According to r2SCAN, AgAlS2 (C2/c) has a ⟨dNN⟩ (Ag site, 6-fold coordination) of 2.779 angstrom. According to r2SCAN, RbAgTl2BrCl3 (Pm, no. 6) has a ⟨dNN⟩ (Ag site, 6-fold coordination) of 2.974 angstrom.